Calculated properties

TiRu$_{6}$Si$_{5}$ [Cmmm, No. 65], uniaxially strained by +0.5% along [010]
functional: r2SCAN
lattice constant a: 4.136 Å
lattice constant b: 12.53 Å
lattice constant c: 5.863 Å
density: 8.688 g/cm³
mean distance to the nearest neighbour: 2.519 Å
shortest distance from Ru to its first shell of neighbours: 2.506 Å

GdCo$_{2}$Ge$_{2}$ [I4/mmm, No. 139]
functional: PBEsol
lattice constant a: 3.909 Å
lattice constant c: 10.08 Å
density: 9.060 g/cm³
mean distance to the nearest neighbour: 2.457 Å
shortest distance from Gd to its first shell of neighbours: 3.052 Å
longest distance from Gd to its first shell of neighbours: 3.190 Å
measured: a = 3.996, c = 10.096 Å (CeAl2Ga2 type)

Fe6Co [R-3m], at 1.5 GPa
functional: PBEsol
lattice constant a: 3.946 Å
lattice constant c: 16.93 Å
density: 8.596 g/cm³
mean distance to the nearest neighbour: 2.412 Å
shortest distance from Co to its first shell of neighbours: 2.413 Å
longest distance from Co to its first shell of neighbours: 2.416 Å

C$_{5}$H$_{5}$ClIN [P2$_{1}$/m, No. 11], uniaxially strained by -2.25% along [001]
functional: HSE06+D3
lattice constant a: 6.986 Å
lattice constant b: 6.607 Å
lattice constant c: 8.306 Å
density: 2.143 g/cm³
mean distance to the nearest neighbour: 1.242 Å
shortest distance from N to its first shell of neighbours: 1.047 Å

ordered Ge$_{0.5}$Si$_{3.5}$C [Imm2, No. 44], pressure: 3 GPa
functional: PBEsol
lattice constant a: 2.957 Å
lattice constant b: 20.29 Å
lattice constant c: 4.677 Å
density: 3.471 g/cm³
mean distance to the nearest neighbour: 2.083 Å
shortest distance from C to its first shell of neighbours: 1.851 Å

BaMg$_{2}$LaFe [P4/mmm, No. 123], (001) in-plane biaxial strain of -2%
functional: r2SCAN
lattice constant a: 5.285 Å
lattice constant c: 4.919 Å
density: 4.601 g/cm³
mean distance to the nearest neighbour: 2.763 Å
shortest distance from Fe to its first shell of neighbours: 2.460 Å
longest distance from Fe to its first shell of neighbours: 2.642 Å

Sr2AuZn2Sb3 [P63/mmc], at 0.5 GPa
functional: r2SCAN
lattice constant a: 4.611 Å
lattice constant c: 24.00 Å
density: 6.525 g/cm³
mean distance to the nearest neighbour: 2.880 Å
mean distance from the Au site to its 3 nearest neighbours: 2.662 Å

SrAg$_{2}$SnS$_{4}$ [I222, No. 23], uniaxially strained by -2.4% along [010]
functional: HSE06
lattice constant a: 6.929 Å
lattice constant b: 7.044 Å
lattice constant c: 7.899 Å
density: 4.741 g/cm³
mean distance to the nearest neighbour: 2.520 Å
shortest distance from Sr to its first shell of neighbours: 3.228 Å

Hf$_{4}$AlC$_{2}$Se [P-6m2, No. 187]
functional: r2SCAN
lattice constant a: 3.345 Å
lattice constant c: 13.34 Å
density: 10.85 g/cm³
mean distance to the nearest neighbour: 2.425 Å

Co5Ge3 [Cmmm]
functional: PBEsol
lattice constant a: 6.465 Å
lattice constant b: 7.506 Å
lattice constant c: 3.690 Å
density: 9.508 g/cm³
mean distance to the nearest neighbour: 2.387 Å

CsSnBiBr$_{6}$ [P312, No. 149]
functional: HSE06
lattice constant a: 7.626 Å
lattice constant c: 8.058 Å
density: 3.846 g/cm³
mean distance to the nearest neighbour: 2.979 Å

ordered Pd$_{4}$Te$_{0.5}$S$_{0.5}$ [P-4, No. 81]
functional: r2SCAN
lattice constant a: 5.293 Å
lattice constant c: 5.721 Å
density: 10.48 g/cm³
mean distance to the nearest neighbour: 2.429 Å
shortest distance from Pd to its first shell of neighbours: 2.398 Å
longest distance from Pd to its first shell of neighbours: 2.568 Å

Na$_{2}$PdSe$_{2}$ [Cmc2$_{1}$, No. 36]
functional: PBEsol
lattice constant a: 3.694 Å
lattice constant b: 10.68 Å
lattice constant c: 11.24 Å
density: 4.645 g/cm³
mean distance to the nearest neighbour: 2.660 Å

YFeCd$_{5}$ [P4/mmm, No. 123], (110) in-plane biaxial strain of -0.8%
functional: PBEsol
remark: not the ground state
lattice constant a: 4.630 Å
lattice constant c: 6.951 Å
density: 7.879 g/cm³
mean distance to the nearest neighbour: 2.822 Å
shortest distance from Cd to its first shell of neighbours: 2.710 Å
longest distance from Cd to its first shell of neighbours: 3.301 Å

Zn4P6N12S [I-43m]
functional: HSE06
lattice constant a: 8.179 Å
density: 3.930 g/cm³
mean distance to the nearest neighbour: 1.727 Å
measured: a = 8.227 Å (cubic), density 3.86 g/cm³ (cubic, X-ray density from lattice parameter)

ordered ScHf$_{2.5}$Zr$_{0.5}$N$_{4}$ [I4/mmm, No. 139]
functional: r2SCAN
lattice constant a: 6.387 Å
lattice constant c: 9.032 Å
density: 10.69 g/cm³
mean distance to the nearest neighbour: 2.244 Å
shortest distance from Sc to its first shell of neighbours: 2.258 Å
longest distance from Sc to its first shell of neighbours: 2.258 Å